DFT results

compound, space group, case, functional, WF [eV]
Nb₄ZnSnC₂, "P-6m2, No. 187", "(11-20) face, 7.9 Å thick film", r²SCAN+D3(BJ), 3.7
IrCo, -, "(010)-cut slab, ~8 Å thick ({0001} of the parent hexagonal lattice)", BEEF-vdW, 5.5
ScCo₆Ge₆, "P6/mmm, No. 191", "(10-11) face, 3.8 Å thick film", HSE06, 4.6
ScTiNi, "Pnma, No. 62", "(001) face, 3.7 Å thick film", PBEsol, 3.1